DFT results

* HfTaZrSi6 [P2, monoclinic]: PBEsol N(E) within ~0.2 eV of E_F 0.269 states/eV per atom, G_H 126.3 GPa, E_VRH 300.5 GPa, ν_VRH 0.190, polycrystalline longitudinal sound velocity 6.661 km s⁻¹, isotropic aggregate V_S 4.121 km s⁻¹
* CsVTe3 [C2221, orthorhombic]: vdW-DF-cx N(E) within ~0.2 eV of E_F 0.273 states/eV per atom
* MgSn2Te3 [P-3m1, trigonal]: TPSS N(E) within ~0.2 eV of E_F 0.013 states/eV per atom
* TaPt [Pmma, orthorhombic]: SG4 (remark: doubtful: the average over energy may be far from the value at the Fermi level itself, and can even change the other way) N(E) within ~0.2 eV of E_F 0.797 states/eV per atom
* VWNbC3 [Imm2, orthorhombic]: HSE06 N(E) within ~0.2 eV of E_F 0.404 states/eV per atom
* MoAgNi2 [I4/mmm, tetragonal]: HISS N(E) within ~0.2 eV of E_F 0.592 states/eV per atom, mean magnitude of the group velocity on the Fermi surface 4.119 10⁵ m/s
* ScZrSnC [P63mc, hexagonal]: TPSS N(E) within ~0.2 eV of E_F 0.272 states/eV per atom
* CaIr2C2 [Fddd]: LDA N(E) within ~0.2 eV of E_F 0.424 states/eV per atom
* Hf4IrAu [P4/mmm, tetragonal], [001] axis strained uniaxially by +2%: r²SCAN-L N(E) within ~0.2 eV of E_F 0.508 states/eV per atom, strain-induced change in total energy 2.493 meV/atom, axial stress under uniaxial loading (tensile positive) 1.946 GPa
* In4N3As [Pmm2, orthorhombic]: PBEsol N(E) within ~0.2 eV of E_F 0.111 states/eV per atom
* ZrPtNiCu [Pmmm]: HSE03 N(E) within ~0.2 eV of E_F 0.585 states/eV per atom, mean magnitude of the group velocity on the Fermi surface 3.851 10⁵ m/s
* W [Pm-3n], +2.4% biaxial strain in the (110) plane, other dimensions held: MS2 N(E) within ~0.2 eV of E_F 0.323 states/eV per atom